Computed values

[transition-state theory on r2SCAN+rVV10 (no better than guessing on published processes)] bare TiN(100) versus amorphous SiO2 with 4.1 OH per nm², initial uptake of tricarbonyl(1,3-cyclohexadiene)ruthenium after the inhibitor bis(dimethylamino)dimethylsilane (100 Pa; a full layer wherever it stays), precursor at 10 Pa (remark: this method missed its lab check on sticking probabilities; first steps on ideal surfaces, not a film's selectivity; one patch of a glass that a learned potential made; the limits are for a further step that takes 1 s or no time; the slab has a lower form; this approach missed its lab check on selectivity; uptake on SiO2 may be too high; uptake on TiN(100) is rough): lower-bound log₁₀ uptake-rate ratio, TiN(100)/SiO₂, at 350 °C = 12.5, upper limit of log10 of the uptake rate on TiN(100) over that on SiO₂ at 350 °C = 14.6